Calculated properties

| crystal | symmetry | method | density [g/cm³] | mean distance to the nearest neighbour [Å] | lattice constant a [Å] | lattice constant b [Å] | lattice constant c [Å] | β of the conventional cell [°] |
|---|---|---|---|---|---|---|---|---|
| WHfTiVO8 | P2, monoclinic | DFT (PBEsol) | 6.674 | 1.939 | 5.476 | 5.474 | 5.577 | 118.7 |